First-principles data

crystal & space group & case & functional & result \\
\hline
trigonal MoAs2Te2 & P3m1 & - & r²SCAN+rVV10 & density 6.44 g/cm³; energy above competing phases 9 meV/atom; cohesive energy 3.60 eV/atom \\
monoclinic TiSb2O5 & C2/c & - & r²SCAN+rVV10 & density 5.44 g/cm³; energy above competing phases 67 meV/atom; cohesive energy 5.20 eV/atom \\
chalcopyrite Ga0.5Al0.5P & - & - & DFT-r2SCAN & Debye mean of the sound speeds 4.52 km/s; highest sound speed in any direction 7.51 km/s; lowest sound speed in any direction 3.42 km/s; acoustic impedance of a polycrystal 22.8 MRayl; least lattice thermal conductivity at 300 K by Cahill's model 0.97 W/(m K) \\
cubic Al3Sc2La3O12 & Ia-3d & - & DFT-r2SCAN & shear modulus 83 GPa; Young's modulus 211 GPa \\
Sn3Te2Se & Pnma & temperature: 900, bands: hse06, carriers: electrons, doping: 19 & AMSET without the carriers' screening of phonons (r²SCAN's bands fitted to HSE06's, with spin-orbit coupling) & share of polar phonons in the pure crystal's scattering of electrons at 900 K 77 %; rate at which polar phonons scatter electrons in the pure crystal at 900 K 144.5 per ps; Seebeck coefficient with 10¹⁹ electrons per cm³ at 900 K by AMSET -439 μV/K \\
monoclinic Ga3ScHO5 & C2/m & - & Slack's formula on r²SCAN's elastic constants & lattice thermal conductivity at 300 K by Slack's formula 1.6 W/(m K) \\
Ga3AlTeSe3 & P1 & - & r²SCAN+D4 & bulk modulus 23 GPa \\
orthorhombic PdNa3 & Pnma & - & DFT-r2SCAN & mean ε2 of the transitions between bands from 800 to 2500 nm 21.6; mean absorption of a small sphere in water from 700 to 1350 nm 8.1 μm² per μm³; mean absorption of a small sphere in water from 400 to 700 nm 60.9 μm² per μm³ \\